DFT results

crystal  space group  case  functional  remark  result
zinc telluride (ZnTe)  F-43m, No. 216  intrinsic stacking fault (ISF) on (111), 2% biaxial compressive strain in the plane  HSE06 on r2SCAN geometries  not checked against measurements  fault energy per unit area 12.2 mJ/m²
rutile modification of TiO₂  -  (111) film, +1% epitaxial strain, C2/c structure  r2SCAN+rVV10  not checked against measurements; its symmetry isn't settled  average Ti–ligand bond length 1.958 Å; shortest bond distance involving titanium 1.897 Å; ECN of Ti 5.9; largest titanium shift from the ideal position 0.09 Å; largest oxygen shift from the ideal position 0.01 Å
Ru  P63/mmc  Nb on Ru's site at the I1 stacking fault on (0001)  r²SCAN  this method missed its lab check  change in fault energy per 1% of sites, estimated for a dilute random solid solution -8.1 mJ/m²
dissociation of adsorbed MoCl₂ into adsorbed MoCl and Cl on Mo/Si-terminated tetragonal MoSi₂(110)  -  -  rev-vdW-DF2  this method missed its lab check  forward activation barrier from the adsorbed reactant 0.82 eV
wurtzite GaN containing 8.33 at.% indium relative to total cations  -  (0001) film, ε_xx = ε_yy = -2%, single SQS cell (Ga₄₄In₄N₄₈)  LDA  not checked against measurements  clamped static relative permittivity perpendicular to the c axis 9.51; ε_33^S (static) 10.78
the gas-phase dissociative electron attachment e⁻ + MoClBr → MoBr + Cl⁻  -  -  r2SCAN-D4//ωB97X-D3(BJ)  not checked against measurements  0 K thermochemical threshold energy 0.37 eV
monoclinic (P21/c) Hf0.5Zr0.5O2 with Ge on 6.25% of the cation sites  -  clamped to the polar phase's (001) plane at -3% biaxial strain, in its own lowest orientation, one quasi-random Hf15Zr15Ge2O64 cell  r2SCAN+rVV10  -  average Bader charge of Ge 2.54 e; average Bader charge of Hf 2.71 e; average Bader charge of Zr 2.68 e; average Bader charge of O -1.34 e
the Σ31 (7-32)[11-2] symmetric tilt grain boundary in fcc Ir  -  -  r²SCAN  -  min. Ir-Ir interatomic distance, d_min 2.44 Å
O-deficient site (V_O) with added N close to the a-SiO₂/a-InGaZnO₄ interface  -  0.7 angstroms inside the InGaZnO₄ (amorphous) from interface 2  r²SCAN  one site in one model; the glass itself may hold the carrier; the same calculation in HSE06 missed its lab check  thermodynamic transition level ε(+2/+1) relative to the valence band maximum of amorphous InGaZnO₄ 0.57 eV; thermodynamic transition level ε(+1/-1) relative to the valence band maximum of amorphous InGaZnO₄ 0.99 eV
isolated system of one neutral neon atom and one neutral lanthanum atom  -  lowest state found, impact parameter b = 0, vs. E_cm  scalar-relativistic MP2  not checked against measurements; less sure, as one determinant describes the pair poorly  closest-approach distance at 30 eV 1.281 Å
gas-phase bond fission of ZrF₃ yielding ZrF₂ + F  -  -  B2GP-PLYP-D3(BJ)//ωB97X-D3(BJ)  not checked against measurements; a ground state's spin is unsure  energy required to break the bond at T = 0 K 6.93 eV
surface-fluorinated wurtzite ZnO(10-10), θ(F) = 11.9 nm⁻²  -  reaction Zn(tfac)* + F* + Htfac(g) → Zn(tfac)2* + HF(g) (tfac = trifluoroacetylacetonate) at a top Zn atom (originally bonded to 4 F and 1 O), 1.34 nm² surface cell  RPBE//r2SCAN+rVV10  not checked against measurements; the surface is metastable, as it has a lower form  reaction energy of the ligand's uptake 1.04 eV
gaseous AlH(NH2)⁺  -  singlet, cation of: amidohydridoaluminium  ωB97X-D3(BJ)  -  Hirshfeld partial charge on aluminum 1.04 e; partial charge (Hirshfeld) of the lone H on central Al -0.03 e; q_Hirshfeld(NH2 ligand) -0.01 e
β-Ga₂O₃:W (C2/m) with [W] = 1.6×10²¹ cm⁻³ (4.17% of the Ga sites)  -  periodic array of neutral dopants, site beside 6 O, at the undoped r2SCAN lattice, site symmetry m  r²SCAN  not checked against measurements  mean lattice strain Δa/a on cell relaxation 0.455 %; lattice strain along a if the cell were freed 0.466 %; lattice strain along b if the cell were freed 0.616 %; lattice strain normal to a and b if the cell were freed 0.285 %; fractional lattice constant change divided by dopant number density 2.87 Å^3; calculated change in E_g due only to the lattice strain from the dopants -0.106 eV
a-InGaZnO₄ (low density, 4.75 g/cc)  -  O atom (bonded to 1 In and 2 Ga; 3.98 Å from the defect) at an O vacancy holding two H (charge +2; as one H on metal and a hydroxyl; the missing O was bonded to 2 In and 1 Ga; nearest metals Ga at 1.7 Å, In at 2.0 Å, In at 2.4 Å, Ga at 3.3 Å and Zn at 3.8 Å)  HSE06 on r2SCAN geometries  such values missed their lab check; a learned potential made the glass  C_Q(¹⁷O) 5.30 MHz
Al_2 cluster on the clean InP(110) surface  -  lowest-energy isomer identified, without surface reaction  GGA-PBEsol  the same calculation in r2SCAN+rVV10 missed its lab check; may include a change of the surface itself; the flat form isn't level  average adatom–adatom binding energy per atom of the cluster, isolated-adatom reference (positive = attractive) 0.13 eV; detachment energy of one atom to an isolated adatom 0.26 eV